Simulation summary

[r²SCAN] triclinic HgGaAlS3Se [No. 1], Sb at the Hg position, substituted fraction x = 1/5: total spin magnetic moment of the cell = 1 Bohr magnetons, maximum local spin moment = 0.308 Bohr magnetons
[r2SCAN+D3(BJ)] monoclinic CdZn3Se2Te2 (0 1 0) surface [No. 8], 4.2-Å-thick slab: ionization energy = 6.02 eV
[GGA-PBEsol] HfS2 (hafnium disulfide), Ti at the Hf position in a sheet, x_Ti = 25%: ionization energy = 6.15 eV
[mTASK] monoclinic Y4GaAsS2 [No. 10]: DOS within ~0.4 eV of E_F = 0.193 states/eV per atom